Simulation summary

Formula  Case  Functional  Remark  Zn 2p3/2 core-level binding energy (CLBE, from the surface's pre-adsorption vacuum level, aligned to one measured peak) [eV]
fluorinated wurtzite ZnO(10-10) slab, 11.9 F per nm²  surface Zn atom (bonded to 3 F and O, and to O of the adsorbate; 1.3 Å below the adsorbate-free surface's top heavy atom) beside reacted hexafluoroacetylacetone (enol) (split into C5HF6O2 (on Zn) and H (on O)), adsorbate coverage of 0.75 per nm²  r2SCAN ΔSCF on r2SCAN+rVV10 geometries  its lab check passed, but had no case like this; the surface is metastable, as it has a lower form; its calibration, in a metal, may not carry over; other products may be lower  1028.32
hydroxylated bixbyite In2O3(111), with 3.4 bridging OH per nm²  Zn atom (in HOZn; bonded to O, and to 2 O of the surface) of the adsorbed product of the step O-ZnEt* + H2O → O-Zn(OH)* + C2H6 (earlier: ZnEt2 binds at O-H and loses Et as C2H6), coverage 0.56 per nm²  PBEsol ΔSCF on r2SCAN+rVV10 geometries  its lab check passed, but had no case like this; its calibration, in a metal, may not carry over; the product may have lower forms  1026.65
chlorinated α-Al2O3(0001), with 5.1 terminal Cl and 5.1 bridging OH per nm²  Zn atom (in C2H5Zn; bonded to C, and to 2 O of the surface) of the adsorbed product of the step O-H* + ZnEt2 → O-ZnEt* + C2H6, coverage 0.73 per nm²  HSE06 ΔSCF on r2SCAN+rVV10 geometries  its lab check passed, but had no case like this; its calibration, in a metal, may not carry over; the product may have lower forms  1028.98